First-principles data

V_N near the interface of SiO₂ and Si₃N₄, with SiO₂ on top, 0.7 Å into the amorphous Si3N4 from interface 1, at a site bonded to 3 Si by HISS (remark: one site in one model; a metastable level in HSE06; the defect moves or rebonds away from this site; the same calculation in HSE06 missed its lab check) -> Fermi level above the amorphous Si₃N₄ VBM at which charge states +1 and 0 have equal formation energy 4.15 eV
gaseous InCl3(NHMe2), name: trichloro(dimethylamine)indium by ωB97M-V//ωB97X-D3(BJ) -> Cl 3p character of the vertically ionized orbital 99 %, root-mean-square radius of the orbital emptied on vertical ionisation 2.3 Å
adsorbed HI on the Ru/Si-terminated (110) surface of CsCl-type RuSi by r²SCAN+rVV10//rev-vdW-DF2 (remark: the same calculation in rev-vdW-DF2 missed its lab check on binding energies) -> harmonic free energy of adsorption at 10 Pa and 200 °C 0.42 eV, harmonic free energy of adsorption at 10 Pa and 300 °C 0.63 eV, harmonic free energy of adsorption at 10 Pa and 400 °C 0.85 eV
a-InGaO (In:Ga = 1:5), O vacancy holding one H (charge 0; with one electron trapped on metals) by HSE06 on r²SCAN geometries (remark: not checked against measurements; a learned potential made the glass; such forms are almost never the stable ones; some sites may ionize in a larger cell; some sites aren't minima in HSE06) -> standard deviation of the full EPR spectrum due to In, Ga and H hyperfine coupling, averaged over 13 sites 301.5 mT, lowest root-mean-square width of the overall ESR hyperfine envelope from In, Ga and H nuclei among 13 sites 116.4 mT, rms width of the whole ESR spectrum from In, Ga and H hyperfine splittings (largest of 13 sites) 696.3 mT, standard deviation (1σ) across 13 sites of the overall rms ESR linewidth from In, Ga and H hyperfine coupling 199.5 mT